DFT results

Q: What does GFN1-xTB (tight binding) give for orthorhombic GaAl₃As₄ (Amm2)?
A: The volume is 22.2 Å³ per atom.

Q: What does PET-OMat-S (machine-learned potential) give for rhombohedral InGa₄As₂Sb₃ (R3m)?
A: The volume is 28.7 Å³ per atom.

Q: What does DFT-PBEsol give for cubic Rb₂CuSbCl₆ (Fm-3m)?
A: The volume is 26.4 Å³ per atom.

Task: estimate the DFT (LDA) result for tetragonal ZrTiCo₂P₂ (P-4m2).
Answer: volume 13.7 Å³ per atom

Task: estimate the DFT-PBE result for orthorhombic AuGaSTe (Aem2).
Answer: volume 26.9 Å³ per atom

Task: estimate the DFT-PBEsol result for tetragonal Si₃C₂Ge (I-4m2).
Answer: volume 13.1 Å³ per atom

Task: estimate the PET-OMAD-S (machine-learned potential) result for tetragonal ScGaN₂ (P4/mmm).
Answer: volume 10.4 Å³ per atom

Task: estimate the DFT-PBEsol result for trigonal V₄WCN₄ (P3m1).
Answer: volume 8.9 Å³ per atom